First-principles data

[r²SCAN] LaBiPuO2 (I4mm): formation energy = -2.75 eV per atom
[r²SCAN] Ba2AsF7 (C2/c): minimum arsenic–fluorine bond distance d_min = 1.81 Å, minimum barium–fluorine bond distance d_min = 2.58 Å